LiBaGaF6 (P-31c) (-0.5% uniaxial strain along [0001]) was studied in DFT (PBE), where its calculated bandgap equals 6.17 eV.

Within DFT (PBEsol), Ba₄Ti₃O₁₀ (Cmce) (uniaxial strain ∥ [010]: -1.5%) is found to have an energy difference ΔE with respect to the unstrained lattice of 2.194 meV atom⁻¹ and a uniaxial stress σ (positive in tension) of -3.385 GPa.

Sn4Pb4C5Ge3 (P3m1) was studied in DFT (LDA) (remark: doubtful: it includes the strain energy of another functional's geometry), where its formation energy equals 0.95 eV/atom.

CrAlHfN3 (I4mm) was studied in MACE-MPA-0 (machine-learned potential), where its arithmetic mean of the Voigt and Reuss shear moduli equals 112.7 GPa, its E_VRH equals 291.8 GPa, its C11 equals 387.1 GPa, its C12 equals 130.7 GPa, its C13 equals 166.7 GPa and its C33 equals 440.6 GPa.